Simulation summary

## the first intermediate in the aqueous cleavage of the Si-N bond of Si(NHSiH3)2(OH)-NHSiH3 (a cluster model of silicon nitride) by F⁻, 3 further explicit waters, etchant at 1 mol/L, associative path; at this point: adduct
ωB97M-V/SMD//B3LYP-D4 results
Si-N WBO (bond to leaving group): 0.73
IAO-derived charge of the silicon center: 1.76 e
leaving-nitrogen IAO charge: -1.18 e
WBI(Si–F, new bond): 0.39

## O-precovered Ru(0001) (0.25 ML, hcp sites, 2×2), N atom (in C6H18N3Ti; bonded to 2 C and Ti; one of 2 alike) of the adsorbed product of the step Ti(NMe2)4 → Ti(NMe2)3* + NMe2*, adsorbed at a surface density of 0.99 × 10¹⁴ per cm²
PBEsol ΔSCF on r2SCAN+rVV10 geometries results
remark: its lab check passed, but had no case like this; the product may have lower forms; the hole is probably overscreened in this small cell
EB(N 1s) (EF = 0, calibrated to one experimental line): 397.87 eV

## alpha-As2Te3 (C2/m), Mg incorporated on the As sublattice (Mg_As), 4i Wyckoff site, 6 Te neighbours, mean distance 2.88 Å
r2SCAN+rVV10 with HSE06 band edges results
remark: this method missed its lab check
upper limit of the stable charge-state range: 0.00 e
minimum stable charge state: -1 e

## interstitial N in a stack of amorphous SiO2 between Mo(110) electrodes with 1.8 more O per nm², outer atomic plane of the electrode at interface 1, 8.9·10¹³ per square centimeter
PBEsol results
remark: one site in one model
charge state of the N atom by Bader charge partitioning: -1.34 e

## AlH3 adsorbed on Ir(111)
r2SCAN+rVV10//rev-vdW-DF2 results
remark: the same calculation in rev-vdW-DF2 missed its lab check on binding energies; a bond is so stretched that an adsorbate may be little more than its pieces
Gibbs adsorption energy within the harmonic approximation at 200 °C and 10 Pa: -3.62 eV
Gibbs adsorption energy within the harmonic approximation at 300 °C and 10 Pa: -3.38 eV
Gibbs adsorption energy within the harmonic approximation at 400 °C and 10 Pa: -3.14 eV

## IrSi (Pnma), single Si self-diffusion hop by the vacancy mechanism, hop length 3.61 Å, hop vector (0.14, -0.5, -0.5) in units of the lattice vectors a, b, c
r2SCAN results
remark: not checked against measurements; the crystal distorts easily, so it may depend on the cell; may depend on the cell's size
forward hop barrier: 1.59 eV

## interstitial molecular O2 in low-density amorphous InGaZnO4 (ρ = 4.75 g/cm³), void-adjacent site where it sits as triplet O2 in charge state 0, one O not bonded to any metal, the other bonded to Zn at 2.45 Å
r2SCAN results
remark: a learned potential made the glass; not checked against measurements, and a related check on crystals missed; one site in one model; includes a lasting rearrangement of the glass; in a larger cell the conduction band may take its electrons
effective correlation energy U: 0.69 eV

## gas-phase reaction HfCpCl3 + Si(CH3)(OSiH3)3 → Hf(CH3)CpCl2 + SiCl(OSiH3)3, second reactant: a molecular model of a methyl; surface modeled: a low-k organosilicate
transition-state theory with Eckart tunneling on PW6B95-D3(BJ)//ωB97X-D3(BJ) results
remark: not checked against measurements; another of the model's groups binds in the highest saddle, which may lie too low
log10 of the bimolecular rate constant in cm³/(molecule·s) at 100 °C (high-pressure limit): -38.7
log10 of the bimolecular rate constant in cm³/(molecule·s) at 200 °C (high-pressure limit): -34.4
log10 of the bimolecular rate constant in cm³/(molecule·s) at 300 °C (high-pressure limit): -31.5
log10 of the bimolecular rate constant in cm³/(molecule·s) at 400 °C (high-pressure limit): -29.4